According to MACE-MPA-0 (machine-learned potential), B2Al2N3As (Cmm2) (remark: without LO-TO splitting) has an ω$_{max}$(Γ) of 764 cm⁻¹. According to DFT-PBEsol, La$_{2}$MgO$_{6}$Si (I4/m) (+2.4% biaxial (001) strain at constant perpendicular cell length) (remark: without LO-TO splitting) has an ω$_{max}$(Γ) of 719 cm⁻¹. At the DFT-r2SCAN level, ordered Rb$_{2}$Se$_{0.5}$Te$_{0.5}$ (R$\bar{3}$m) (remark: without LO-TO splitting) shows an ω$_{max}$(Γ) of 104 cm⁻¹. At the DFT-PBEsol level, Ga2AlAs3 (P3m1) (at 1 GPa) (remark: without LO-TO splitting) shows an ω$_{max}$(Γ) of 369 cm⁻¹.